Formula & Space group & Method & Remark & Formation enthalpy [eV/atom] \\
\hline
As1 I1 Mg1 Zn1 & R-3m & r2SCAN+D3(BJ) & - & -0.81 \\
Mg2Cd3S4Se & R3m & r²SCAN & - & -1.13 \\
ordered Ga0.25Al0.25In0.5As & P2/m & LDA & doubtful: it includes the strain energy of another functional's geometry & -0.06 \\
Cd1 Pb4 Se2 Te3 & R3m & r2SCAN+rVV10 & - & -0.54 \\